| Compound | Space group | Case | Theory | D(E) averaged from about 0.4 eV below to about 0.4 eV above E_F [states/eV per atom] |
|---|---|---|---|---|
| Sr2Pd4As3 | I-4m2 | In substituting for Pd (3-fold site), 1 in 20 | HSE06 | 0.251 |
| Zr6C2N | #162 | - | r2SCAN+SOC | 0.757 |
| La2Ag3Zn4In | #115 | neutral indium-on-silver antisite defect (In_Ag) (5-fold site), 30-atom cell | r2SCAN+SOC | 0.621 |
| K2NbCl6 | #128 | bromine atom occupying a chlorine lattice site (Br_Cl) (1-fold site), 1 in 24 | AM05 | 0.802 |
| BaLaSb | #139 | - | r2SCAN+SOC | 1.054 |
| Au4AgCu2Sn5 | #156 | neutral vacant gold site (Va_Au) (site 4 of 4), 36-atom cell | PBEsol | 0.384 |
| In3AlN2As2 | #8 | - | PBEsol | 0.164 |
| D022 VAl3 | - | - | r2SCAN+SOC | 0.250 |